Computed values

With r2SCAN, we obtain for Al<sub>3</sub>Cu<sub>3</sub>Se<sub>4</sub>S<sub>2</sub> in Cm, no. 8 an average volume per atom of 20.7 Å³/atom.